Calculated properties

monoclinic HfO2, B_i, charge -2, spin 1/2, about C1 symmetry, nucleus: Hf with 7 O at 2.02 to 2.40 Å and 1 B at 2.66 Å, 2.66 Å from the atom with the most spin | PBEsol on HSE06 geometries (remark: hardly checked against measurements for such a metal; this charge is never the stable one; the orbital term is left out, and may be large; the isotropic part lacks core polarization) | isotropic hyperfine coupling constant of ¹⁷⁷Hf: 28.4 MHz | ¹⁷⁷Hf anisotropic hyperfine parameter b (A∥ = a + 2b): 2.05 MHz